(100) SrPdZnSn2 surface in No. 129, t_film = 6.8 Å by r2SCAN+D3(BJ) -> work function 3.88 eV
Nb2Co3Sn, film with its surfaces parallel to the (10-10) planes, about 9 Å thick, orientation given in the ordered crystal's axes, with nickel in place of the outermost cobalt by r2SCAN meta-GGA -> work function 4.26 eV
Ti2Pd2Ag in P4/mbm, (100) surface, 11.1 Å film by HSE06 hybrid DFT -> work function 3.91 eV
GeSeTe in No. 12, two-dimensional structure, 1 layer thick by r2SCAN+D3(BJ) (remark: doubtful) -> work function 4.78 eV